{"formula": "gaseous CFCl2⁻", "case": "singlet, anion of: dichlorofluoromethyl radical", "xc": "ωB97X-D3(BJ)", "zero-point energy correction [eV]": 0.180}
{"formula": "gaseous Zr(NMe2)(OH)3⁺", "case": "doublet, cation of: (dimethylamido)trihydroxozirconium", "xc": "ωB97X-D3(BJ)", "zero-point energy correction [eV]": 3.235}
{"formula": "gaseous Se(OEt)", "case": "name: ethoxoselenium", "xc": "ωB97X-D3(BJ)", "zero-point energy correction [eV]": 1.927}
{"formula": "gaseous Rh(PF3)4", "case": "name: tetrakis(trifluorophosphine)rhodium", "xc": "ωB97X-D3(BJ)", "zero-point energy correction [eV]": 1.156}
{"formula": "gaseous AuCl3⁻", "case": "doublet, anion of: gold trichloride", "xc": "ωB97X-D3(BJ)", "zero-point energy correction [eV]": 0.076}
{"formula": "gaseous MnBr2", "case": "name: manganese dibromide", "xc": "ωB97X-D3(BJ)", "zero-point energy correction [eV]": 0.046}
{"formula": "gaseous IrCp(OH2)⁺", "case": "doublet, cation of: aqua(cyclopentadienyl)iridium", "xc": "ωB97X-D3(BJ)", "zero-point energy correction [eV]": 2.989}
{"formula": "gaseous ZrF4(OMe2)⁺", "case": "doublet, in loosely held pieces, cation of: (dimethyl ether)tetrafluorozirconium", "xc": "ωB97X-D3(BJ)", "zero-point energy correction [eV]": 2.338}
{"formula": "gaseous BCl2(OEt)⁻", "case": "doublet, anion of: dichloro(ethoxy)borane", "xc": "ωB97X-D3(BJ)", "remark": "the ion is at best metastable", "zero-point energy correction [eV]": 2.065}
{"formula": "gaseous Ir(thd)⁻", "case": "doublet, anion of: (2,2,6,6-tetramethyl-3,5-heptanedionato)iridium", "xc": "ωB97X-D3(BJ)", "remark": "a ground state's spin is unsure", "zero-point energy correction [eV]": 7.670}
{"formula": "gaseous CrO2Cl", "case": "name: chlorodioxochromium", "xc": "ωB97X-D3(BJ)", "zero-point energy correction [eV]": 0.204}
{"formula": "gaseous SnCl3(OMe)⁺", "case": "doublet, cation of: trichloro(methoxo)tin", "xc": "ωB97X-D3(BJ)", "zero-point energy correction [eV]": 1.159}
{"formula": "gaseous ZrCl(OH)3⁻", "case": "doublet, anion of: chlorotrihydroxozirconium", "xc": "ωB97X-D3(BJ)", "remark": "the ion is at best metastable", "zero-point energy correction [eV]": 1.038, "smallest harmonic wavenumber [cm-1]": 59, "highest harmonic vibrational frequency [cm-1]": 3989}
{"formula": "gaseous CoF(CO)2", "case": "name: dicarbonylfluorocobalt", "xc": "ωB97X-D3(BJ)", "zero-point energy correction [eV]": 0.458, "smallest harmonic wavenumber [cm-1]": 62, "highest harmonic vibrational frequency [cm-1]": 2224}
{"formula": "gaseous BrF4⁺", "case": "singlet, cation of: bromine tetrafluoride", "xc": "ωB97X-D3(BJ)", "zero-point energy correction [eV]": 0.292, "smallest harmonic wavenumber [cm-1]": 157, "highest harmonic vibrational frequency [cm-1]": 792}
{"formula": "gaseous SiCl3(NCO)⁻", "case": "doublet, anion of: trichloro(isocyanato)silane", "xc": "ωB97X-D3(BJ)", "zero-point energy correction [eV]": 0.487, "highest harmonic vibrational frequency [cm-1]": 2379}